DFT results

r2SCAN with semicore states gives a Zn atom (bonded to 4 O at 1.90 to 2.23 Å) in amorphous InGaZnO4 of low density (5.24 g/cm³) (defect-free, quenched sample 4) (remark: such values missed their lab check; a learned potential made the glass) a ⁶⁷Zn NMR quadrupolar coupling parameter C_Q of 36.5 MHz.

HSE predicts that a defect pair of a substitutional aluminum impurity and a substitutional sulfur impurity in c-Si (charge 0, spin 1/2, about Cs symmetry, nucleus: S with 2 Si at 2.30 Å and 1 Al at 2.43 Å, part of the defect, 2.76 Å from the atom with the most spin) (remark: the isotropic part lacks core polarization) has an A_iso(³³S) of 174 MHz and a ³³S anisotropic hf interaction constant b (A_parallel = a_iso + 2b) of 2.27 MHz.

HSE06 ΔSCF gives an O atom (bonded to 3 Al at 1.81 to 1.88 Å; 4.8 Å into the amorphous Al2O3 from the interface) in a stack of amorphous InGaZnO4 with an amorphous Al2O3 overlayer (remark: atoms' shifts narrowly missed their lab check; one small model of the interface; the band offset between the layers probably has the wrong sign) an O 1s XPS peak shift towards higher binding energy from the average position inside the amorphous InGaZnO4 of 0.00 eV.

HSE06-D3(BJ)//r2SCAN+rVV10 gives the ligand transfer F* + Zn(CH3)2 → CH3* + ZnF(CH3), which hands CH3 to a top Si atom (originally bonded to 3 O and 1 F) on α-cristobalite SiO2(101) with 4.9 F per nm² (1.63 nm² cell) (remark: not checked against measurements) an energy of adsorption before the reaction step (negative if bound) of -0.37 eV, an energy of reaction between the separated reactants and the separated products of 0.20 eV, a ΔE_rxn (separated reactants → adsorbed products, before desorption) of -0.27 eV and a ΔE_des of the gaseous product of 0.47 eV.

rev-vdW-DF2 predicts that SiH3 adsorbed on the Cp-precovered, Ni/Si-terminated NiSi(111) surface (1.3 Cp/nm²) (1.54 nm² cell) has a Bader charge on the adsorbate (net) of -0.06 e, a work-function difference between the surface with and without the adsorbate of 0.10 eV and a largest harmonic frequency of the adsorbed species of 2134 cm-1.

r²SCAN gives an H atom (neighbours Ga at 1.56 Å (which has 3 O), Zn at 1.98 Å (4 O), Zn at 2.03 Å (4 O); nearest O at 2.36 and 2.45 Å) at an O vacancy holding one H (charge 0; as H on metal; the missing O was bonded to 2 Ga and 2 Zn; nearest metals Zn at 1.8 Å, Ga at 1.9 Å, Zn at 2.2 Å, Ga at 2.3 Å and Ga at 3.2 Å) in amorphous Ga-Zn-O with Ga:Zn = 5:1 (remark: a learned potential made the glass; this form is never the stable one in HSE06) an integrated s spin density within the atom's PAW sphere of 0.003 electrons.

HSE predicts that single hydrogen atom at an oxygen vacancy site in amorphous In-Ga-Zn oxide, cation ratio In:Ga:Zn = 4:1:1 (mean over 3 sites with 3 In + 1 Zn around the site) (remark: a learned potential made the glass; not checked against measurements; the RPA puts such levels lower in energy; leaves out sites that trap nothing; some of its traps are shallow in r2SCAN, and may ionise in a larger cell) has a transition level (+1/-1) below E_c of -1.11 eV and a (+1/-1) charge transition level below the conduction band minimum, after any downhill hop in each charge state of -1.18 eV.

PBEsol ΔSCF on r2SCAN+rVV10 geometries gives a surface Mo atom (bonded to 10 Mo, and to 3 C of the adsorbate; 0.1 Å above the adsorbate-free surface's top heavy atom) beside intact adsorbed thiophene on bare Mo(110) (coverage 0.89 per nm²) (remark: its lab check passed, but had no case like this; at best metastable, as a reacted form is lower) a Mo 3d5/2 binding energy (referenced to the Fermi level, calibrated to one measured line) of 227.80 eV and a ΔBE(Mo 3d5/2) vs. the substrate peak of -0.10 eV.